Simulation summary

At the PBEsol ΔSCF on r²SCAN+rVV10 geometries level, an O atom (bonded to N, and to Hf of the surface) of intact adsorbed N2O on hydroxylated (001) surface of monoclinic HfO2 with 7.6 bridging OH groups per nm² (surface coverage 0.95 nm⁻²) (remark: not checked against measurements; less sure, as electrons probably drifted into a level that the hole pulls down) shows an E_B(O 1s) − E_B(O 1s, O bonded to N in N2O gas) of -0.95 eV.